Calculated properties

transition-state theory on optB88-vdW//r2SCAN+rVV10 (no better than guessing on published processes) run on bare Si(100), with buckled dimers (p(2×2)) versus methylated amorphous SiO2 (a model of SiOCH), with 2.8 Si-CH3 and 1.4 OH per nm², initial uptake of SiHCl3 with no inhibitor, precursor gas at 10 Pa (remark: r2SCAN+rVV10 missed its lab check on sticking probabilities; first steps on ideal surfaces, not a film's selectivity; one patch of a glass that a learned potential made; the slab may have a lower form; this approach missed its lab check on selectivity; uptake on SiOCH may be too high) finished: log10 uptake rate ratio (bare Si to SiOCH) at 400 °C = 5.0, log10 uptake rate ratio (bare Si to SiOCH) at 500 °C = 4.4, log10 uptake rate ratio (bare Si to SiOCH) at 600 °C = 3.7